r2SCAN gives HfBaSb2 [C2/m] a N(E) within ~0.4 eV of EF of 0.200 states/eV per atom and a frequency of the highest optical mode at Γ in the computed cell of 143.9 cm^-1. HLE17 gives TiAgNaRb2Se4 [C222] a theoretical band-gap energy of 1.66 eV. PBEsol gives Sr2SiAl7 [P-4m2] a room-temperature resistivity of 32.4 μΩ·cm. LDA predicts that Sc3YC2S2 [P3m1] (remark: doubtful: it includes the strain energy of another functional's geometry) has a ΔEf of -1.44 eV/atom. HSE06 gives Ba4CaTe5 [R-3m] a lowest q = 0 optical phonon frequency ν_opt (minus sign if imaginary) of 34.72 cm^-1. HSE06 predicts that Ti2Na2O5 [C2/m] has a theoretical Eg^dir of 4.889 eV. PBEsol gives Sn2CGe [P63mc] (-2.4% biaxial strain in the (10-10) plane) (remark: without LO-TO splitting) a highest phonon wavenumber at q = 0 (without LO–TO splitting) of 560 cm^-1. MACE-MPA-0 (machine-learned potential) predicts that ScZnAlO4 [R3m] (+2.4% uniaxial strain along [0001], other dimensions held) has a strain energy of 5.314 meV per atom and a stress along the uniaxial loading direction (positive for tension) of 6.251 GPa. HSE06 predicts that ordered MgPbSe0.5Te1.5 [P-4m2] has a calculated density of 4.973 g/cm³, a ⟨dNN⟩ of 2.870 Å, a lattice constant a of 4.724 Å, a length of lattice vector c of 13.84 Å and an avg. NN distance at the Pb site (4 neighbors) of 3.049 Å. r2SCAN gives Ti4O [Pm-3m] (on the lattice of Zr4O) a N(E) within ~0.2 eV of EF of 0.873 states/eV per atom, an orientationally averaged unscreened plasma frequency of 3.080 eV and a direction-averaged ρλ of 15.10 10⁻¹⁶ Ω m². LDA gives Ba2SeF2 [I4/mmm] a shear modulus (VRH average) of 24.07 GPa, a VRH Young's modulus of 62.88 GPa, a C11 of 103.8 GPa, a C12 of 24.53 GPa and a C13 of 34.92 GPa. r2SCAN predicts that ordered ZnSnS1.5Se0.5 [R3m] (remark: doubtful: it relaxed to a cell whose proportions differ from the given one's by over 8%) has a conduction-band effective mass of 0.75 m₀. PBEsol predicts that Mg2GeO4 [Imma] (+2% uniaxial strain along [001]) has a strain energy of 2.222 meV per atom and a stress along the uniaxial loading direction (positive for tension) of 3.421 GPa. HSE06 predicts that Ga2CdZr [P4/mmm] has a bulk modulus K of 100 GPa. MS1 gives ordered ZnS0.4Te0.6 [Imm2] (remark: doubtful: it includes the strain energy of another functional's geometry) a ΔEf of -0.53 eV/atom. HSE06 gives BaMgO2 [P4/nmm] an atomic volume of 15.0 Å³ per atom. r2SCAN predicts that Mg2Cd2Zn2TeSe5 [Pm] has a conduction-band effective mass of 0.14 m₀. PET-OMat-S (machine-learned potential) gives MgSi [P21/m] an atomic volume of 19.1 Å³ per atom. r2SCAN predicts that Cu2ZnPd [Fm-3m] has a ΔEf of -0.18 eV/atom. LDA predicts that NbSi [Cmcm] has a theoretical band-gap energy of 0.00 eV. PET-OMAD-S (machine-learned potential) predicts that SnSrBa [F-43m] (remark: without LO-TO splitting) has a highest phonon wavenumber at q = 0 (without LO–TO splitting) of 101 cm^-1. PET-OMat-S (machine-learned potential) gives Ga3AlP3Sb [R3m] an atomic volume of 23.0 Å³ per atom. HSE06 predicts that rhombohedral Sb [R-3m] (+3.38% shear strain between [1-100] and [0001]) has a N(E) within ~0.2 eV of EF of 0.051 states/eV per atom, a strain energy of 3.562 meV per atom and a shear stress σs of 1.069 GPa. PBEsol predicts that Cu3Al2 [I4/mmm] has an atomic volume of 12.5 Å³ per atom.